Calculated properties

Ti₃W₃Al₂C₄ in P-3m1, no. 164 by HSE -> mean density of states in a window of roughly ±0.4 eV centred on E_F 0.318 states/eV per atom
In₆AlAs₇ in R3m, no. 160, in the unit cell of In₆AlP₇ by B3LYP+SOC -> calculated VBM–CBM gap 1.2 eV